Calculated properties

cubic yttrium oxide, Sc_{Y} center, yttrium site having 6 oxygen neighbours, mean distance 2.28 Å, excess of spin-up over spin-down worth 1 μB at charge +1 and 0 μB at charge 0 by HSE06 + one-dimensional multiphonon theory (remark: the host also self-traps holes; from an extrapolated curve; such values missed their lab check badly, and real capture can be far faster) => direct multiphonon capture cross-section at 300 K (hole capture at charge 0) 3.1e-17 cm², direct multiphonon capture cross-section at 150 K (hole capture at charge 0) 3.6e-18 cm², direct multiphonon capture cross-section at 450 K (hole capture at charge 0) 9.4e-17 cm², direct multiphonon capture coefficient at 300 K (hole capture at charge 0) 2.2e-10 cm³/s, activation energy of the capture cross-section near 300 K (hole capture at charge 0) 0.08 eV
HfC (space group Fm-3m), Os migration by the vacancy mechanism, on C's site, paired with a vacancy of C, rich limits set by the pure elements or spontaneous vacancies, ignoring other compounds by PBEsol on r2SCAN geometries (remark: the same calculation in r2SCAN missed its lab check; diffusion in real samples may be far faster) => activation energy of diffusion with equilibrium vacancies (Hf-rich) 1.95 eV, activation energy of diffusion with equilibrium vacancies (C-rich) 3.16 eV
α-cristobalite SiO2(101) with 4.9 single silanols per nm², reaction La-O-H* + ZrCl4 → La-O-ZrCl3* + HCl (next cycle's ligand exchange; following O-H* + LaCp3 → O-La(C5H5)2* + CpH and then O-La(C5H5)2* + H2O → O-La(C5H5)(OH)* + CpH and then O-La(C5H5)(OH)* + H2O → O-La(OH)2* + CpH; the grafted La is bonded to two O and two OH of the surface), 1.63 nm² cell by rev-vdW-DF2//r2SCAN+rVV10 (remark: not checked against measurements; the starting surface has a lower form) => adsorption energy before reaction (negative if bound) -2.00 eV, reaction energy (from the separated reactants to the separated products) -0.73 eV, reaction energy (from the separated reactants to the separated products, at the best site found) -0.94 eV, reaction energy (from the separated reactants to the adsorbed products, before desorption) -1.02 eV, desorption energy of the gaseous product 0.29 eV
breaking of the Ga-N bond in a cluster model of GaN, Ga(OH)2(H2O)-NHGa(OH)2(H2O), by HF with H3O⁺ participation in the aqueous phase, 3 additional explicit water molecules, 1 M preassociated etchant, incoming ligand binds to the metal first by r2SCAN-D4/SMD//B3LYP-D4 (remark: this method missed its lab check; the change with temperature is unreliable; rough, as its top isn't a saddle; the metal has fewer neighbors than in many solids, so may react far more easily than its film; the metal may hold too few waters; ωB97M-V's barriers on metals are below measured ones; forms with a further bridge, which can be much lower, were left out) => log10 of the Eyring rate per bond in s⁻¹ (80 °C, 1 mol/L of preassociated etchant) 2.8
amorphous indium gallium oxide with an atomic In:Ga ratio of 1:2, O atom (neighbours Ga at 1.86 Å (which has 4 O), Ga at 1.98 Å (4 O), In at 2.14 Å (6 O); 3.08 Å from the defect) at an O vacancy holding one H (charge 0; as H on metal; the missing O was bonded to 1 In and 2 Ga; nearest metals Ga at 1.7 Å, Ga at 1.9 Å, Ga at 3.0 Å, Ga at 3.2 Å and In at 3.3 Å) by LAK on r2SCAN geometries (remark: not checked against measurements; a learned potential made the glass; it may ionize in a larger cell; this form is never the stable one in HSE06) => isotropic ¹⁷O hyperfine coupling -90.0 MHz, principal ¹⁷O hyperfine value (smallest in size) -77.0 MHz, principal ¹⁷O hyperfine value (middle in size) -77.0 MHz, principal ¹⁷O hyperfine value (largest in size) -117 MHz
ruthenium (10-10) surface, bare before adsorption, with 26.2 × 10¹⁴ H atoms/cm² adsorbed, reaction 1/2 H2(g) → H(surface), 0.92 nm² surface cell by rev-vdW-DF2//r2SCAN+rVV10 (remark: r2SCAN+rVV10 missed its lab check; r2SCAN+rVV10's magnetism here may be an artefact) => mean reaction energy (from zero up to this coverage) -0.30 eV, mean reaction energy (from 17.4 per nm² up to this coverage) 0.07 eV
metathesis reaction TaH2Cl3 + SiH4 → TaH3Cl2 + SiH3Cl in the gas phase by CCSD(T)//ωB97X-D3(BJ) (remark: not checked against measurements) => reaction enthalpy at 298 K 61.6 kJ/mol
short-circuited Hf(0001)/HfO2(001)/Hf(0001) capacitor with a polar Pca2_1 film, film thickness: 8 cation planes, electrodes: hcp Hf strained to the film, interfaces: abrupt, single domain, P reference: cubic fluorite by PBEsol on r2SCAN+rVV10 geometries (remark: the same calculation in r2SCAN+rVV10 missed its lab check; the electrode is strained by up to 5.6%; includes any change in the interface's bonding) => change in the electron barrier on polarization switching (pointing away from the electrode minus toward it) -0.60 eV
reaction Al(C2H5)* → Al* + C2H5* on Al-terminated D023-ZrAl3(110) by RPBE//rev-vdW-DF2 => activation barrier from the adsorbed reactant 0.90 eV
gaseous LaCl2(NEt2), name: dichloro(diethylamido)lanthanum by PBE0-D3(BJ)//ωB97X-D3(BJ) (remark: not checked against measurements) => vertical ionization energy 8.06 eV, adiabatic ionization energy 7.27 eV, vertical electron affinity 0.90 eV, adiabatic electron affinity 0.97 eV, anion vertical detachment energy 1.11 eV
aqueous oxidation of the Ge-H bond of Ge(SiH3)3-H (a SiGe cluster model) by H2O2 with HF, concerted oxidation pathway, 3 extra explicit waters, 1 mol L⁻¹ pre-associated etchant by ωB97M-V/SMD//B3LYP-D4 (remark: this method missed its lab check; probably too high, as this functional overestimates saddles with a long O-O bond) => Gibbs energy of the transition state relative to the separated reactants (Ge-O forms, H-O forms, Ge-H breaks, O-O breaks and H transfer, 25 °C) 146.5 kJ/mol
isolated h-BN monolayer, one impact of a neutral 5 eV Cl atom, incidence normal to the surface, impact site 0.1 Å from the uppermost B atom, passing 0.10 Å from B sitting at the top and 1.38 Å from N sitting at the top, target at 0 K, depths relative to the host's topmost atom, positive down by r2SCAN molecular dynamics (remark: one trajectory, not a mean) => gain in potential energy (at 118.5 fs) 2.33 eV, gain in potential energy (at 160.4 fs) 2.22 eV, gain in potential energy (at 202.4 fs) 1.82 eV
zinc-blende aluminum phosphide (space group F-43m, No. 216), Ag_{i} center, μi = μi(pure element) for every species by r2SCAN with HSE06 band edges (remark: a lower state may be missing; not checked against measurements) => formation energy with Fermi level in mid gap 1.98 eV, most stable charge with Fermi level in mid gap 1 e
a single Co adatom at a B step (with a triangular microfacet) of Zr(0001) by RPBE (remark: the same calculation in r2SCAN+rVV10 missed its lab check on metal adatoms; the program warned about an electronic state; functionals disagree on its spin; the slab's magnetism may be an artefact) => adsorption energy at the step's foot, from the free atom (negative if bound) -4.630 eV
the aqueous half-reaction [TiF(OH)4(H2O)]⁻ + e⁻ ⇌ [TiF(OH)4]²⁻ + H2O by r2SCAN-D4/SMD//B3LYP-D4 with 12 explicit outer waters (remark: the method's mean absolute error on like measurements is 0.30 V) => standard reduction potential vs SHE -1.53 V
GaN(10-10) with one NH2 on each top Ga and one H on each top N, with adsorbed O2, molecularly adsorbed at 1.01 per nm² by r2SCAN+rVV10 => net Bader charge on the adsorbate -0.03 e, vacuum level shift on adsorption 0.01 eV, magnitude of the adsorbate's Hirshfeld spin moment 1.96 μB
gas-phase conversion of SiBr4 to SiBr3OC(CH3)(O) via protonolysis by CH3C(O)OH with release of HBr by ωB97M-V//ωB97X-D3(BJ) (remark: this method missed its lab check on activation energies; part of the path wasn't followed, so the barrier may be higher) => activation enthalpy at 298 K (from separated reactants, singlet path) 53.0 kJ/mol
iridium monosilicide (IrSi) (space group Pnma, No. 62), migration of the Pt interstitial, lattice parameters b < a < c by optB86b-vdW on r2SCAN geometries (remark: not checked against measurements) => migration barrier (along [010]) 1.72 eV, migration barrier (in all three dimensions) 2.41 eV, solution energy at the highest saddle (against bulk Pt) 3.32 eV, energy of the true interstitial above the lowest form, where it takes a host atom's site 0.55 eV, migration barrier as a true interstitial, never resting on a host atom's site 1.49 eV
rutile germanium dioxide, vanadium at the Ge position, minimum-energy configuration at every charge state by HSE06 (remark: the supercell may bias an open shell's anisotropy; not checked against measurements) => lowest principal value of the elastic dipole (positive if it expands the crystal) (charge -1, Fermi level at the valence band top) 3.5 eV, middle principal value of the elastic dipole (positive if it expands the crystal) (charge -1, Fermi level at the valence band top) 8.3 eV, highest principal value of the elastic dipole (positive if it expands the crystal) (charge -1, Fermi level at the valence band top) 10.3 eV
third saddle point along the aqueous H2O2-mediated Ta-O bond breaking of TaO(OH)2-OTaO(OH)2 (cluster model for Ta2O5), with H2O2 keeping its O-O bond, 3 further explicit waters, etchant at 1 mol/L, a path on which the metal first binds the new group; at this point: 2 H transfers by B3LYP-D4/C-PCM => Ta-O distance (bond to the leaving group) 1.998 Å, magnitude of the imaginary frequency 354 cm-1
amorphous In-Ga-Zn oxide (In:Ga:Zn = 3:1:2), O atom (neighbours In at 2.07 Å (which has 6 O), In at 2.13 Å (6 O), In at 2.15 Å (6 O)), defect-free, quenched sample 5, 1 eV broadening, energy scale calibrated to ZnO's measured peak by r2SCAN with half a core hole (remark: such values missed their lab check; a learned potential made the glass) => onset of the O K-edge absorption (where the cross-section reaches 0.25 Mb) 531.12 eV, centroid of the O K-edge absorption (over 528 to 548 eV) 538.07 eV, peak energy of the O K-edge absorption (1st of 4 peaks) 533.0 eV, peak energy of the O K-edge absorption (2nd of 4 peaks) 534.6 eV, peak energy of the O K-edge absorption (3rd of 4 peaks) 537.7 eV, peak energy of the O K-edge absorption (4th of 4 peaks) 539.6 eV
magnesium oxide (MgO) (space group Fm-3m, No. 225), Sc_{Mg}–B_{Mg} complex, charge +1, spin 1/2, about Cs symmetry, nucleus: O with 6 Mg at 2.09 to 2.12 Å, 2.99 Å from the atom with the most spin by DD-PBE0 on HSE06 geometries => isotropic ¹⁷O hyperfine coupling a -5.72 MHz, axial ¹⁷O hyperfine coupling b (A∥ = a + 2b) -0.35 MHz, quadrupole coupling eQVzz/h of ¹⁷O 0.47 MHz, net spin on the atom (in its Voronoi cell) 0.002 electrons
In2O3 with an amorphous structure, O atom (bonded to 4 In at 2.20 to 2.34 Å), sample 6, generated by quenching, no defect introduced by HSE06 on r2SCAN geometries (remark: such values missed their lab check; a learned potential made the glass) => quadrupole coupling C_Q of ¹⁷O -1.14 MHz
titanium trialuminide (TiAl3) (space group I4/mmm, No. 139), vacancy-assisted Cd migration, Al-site substitutional–vacancy pair, vacancy also on the Al site by optB86b-vdW on r2SCAN geometries (remark: not checked against measurements; an upper bound; activation energies built on it missed their lab check) => migration barrier (within the (001) plane) 0.88 eV, upper bound on the migration barrier (in all three dimensions) 1.43 eV, top of the highest hop in which the guest moves (above the lowest guest-vacancy pair) 0.79 eV